Simulation summary

Compound	Space group	Case	Functional	Remark	Substitution energy [eV]
orthorhombic TaPd2	Immm	Pt substitutional on Pd (Pt_Pd), 1 of 18 replaced	hybrid DFT (HSE06)	-	-0.6
ScOCl	-	I substituting for Cl in a sheet, 1 in 8	PET-OMat-S+D3(BJ) (machine-learned potential)	-	1.2
cubic Nb3Sb2Te5	I-43m	Bi substitutional on Te (Bi_Te) (4-fold site), 1 of 20 replaced	PET-OMAD-S (machine-learned potential)	-	0.8
gamma2-Mn5Al8	R3m	Mg substitutional on Al (Mg_Al) (next to 9 Al and 3 Mn), 1 of 16 replaced	hybrid DFT (HSE06)	doubtful	0.5
Cu3Au-type PdCu3	-	Mo substitutional on Pd (Mo_Pd), 1 of 8 replaced	DFT (PBEsol)	-	2.2
monoclinic Sc3In3Ga2N8	P2/m	Mg substitutional on Ga (Mg_Ga) (site 2 of 2), 1 of 4 replaced	mBEEF	doubtful: the cell isn't fully relaxed	-0.9
hexagonal LaCu2Al3	P6/mmm	Ag substitutional on Cu (Ag_Cu), 1 of 18 replaced	r2SCAN+rVV10	-	0.3
orthorhombic In7AlP2As6	Pmm2	Sb substitutional on P (Sb_P) (next to 4 In), 1 of 4 replaced	SOGGA11	-	0.8
monoclinic Ga6P5Sb	Cm	In substitutional on Ga (In_Ga) (site 1 of 4), 1 of 18 replaced	DFT (LDA)	doubtful: it includes the strain energy of another functional's geometry	0.3
trigonal Hf2NbC3	P-3m1	Sc substitutional on Nb (Sc_Nb), 1 of 4 replaced	r2SCAN+rVV10+SOC	-	-0.4
monoclinic AgNCO	P21/m	Cd substitutional on Ag (Cd_Ag), 1 of 8 replaced	rVV10	doubtful: it relaxed to a cell whose proportions differ from the given one's by over 8%	0.2
zinc-blende CdSe	F-43m	Au substituting for Cd, 1 in 16	MACE-MPA-0 (machine-learned potential)	-	1.5
CaAu2In	P63/mmc	Zn substituting for In, 1 in 8	PET-OMat-S (machine-learned potential)	-	0.2
triclinic Si8Ge3Sn5	P1	Pb substitutional on Si (Pb_Si) (site 5 of 8), 1 of 16 replaced	BEEF-vdW	doubtful: it includes the strain energy of another functional's geometry	1.0
tetragonal HfMoN	P4/nmm	Se substitutional on N (Se_N), 1 of 8 replaced	DFT (PBEsol)	-	4.6
orthorhombic Ti2WCuAl8	Amm2	Fe substitutional on Al (Fe_Al) (next to 8 Al, 1 Cu, 2 Ti and 1 W), 1 of 24 replaced	r2SCAN+rVV10	doubtful: it includes the strain energy of another functional's geometry	0.1
tetragonal NbPt12Zn3	P4/mmm	Au substitutional on Pt (Au_Pt) (site 1 of 5), 1 of 24 replaced	r2SCAN+SOC	doubtful: it includes the strain energy of another functional's geometry	0.9
Zr2S3	P-31c	Ti substituting for Zr (site 2 of 3), 1 in 16	GAM	doubtful: it includes the strain energy of another functional's geometry	0.4
CaPd4Ga6	P-6m2	Ni substituting for Pd (9-fold site), 1 in 12	MACE-MPA-0 (machine-learned potential)	-	0.3
tetragonal MgZnSn2As4	I-4	Ga substitutional on Sn (Ga_Sn) (site 1 of 2), 1 of 10 replaced	DFT (PBEsol)	-	0.1
cubic Sr2ZrAlO6	Fm-3m	Hf substitutional on Zr (Hf_Zr), 1 of 4 replaced	WC	doubtful: it includes the strain energy of another functional's geometry	-0.4
tetragonal RbF2	I4/mmm	Sr substitutional on Rb (Sr_Rb), 1 of 8 replaced	PET-MAD-S 1.6 (machine-learned potential)	-	-6.3
Mg4IrNiIn2	P-6m2	Cd substituting for Mg (next to 3 In, 3 Ir, 4 Mg and 1 Ni), 1 in 16	DFT (r2SCAN)	-	0.2
orthorhombic Hg4S2SeTe	Pmm2	I substitutional on Se (I_Se), 1 of 4 replaced	SevenNet-0 (machine-learned potential)	-	-0.3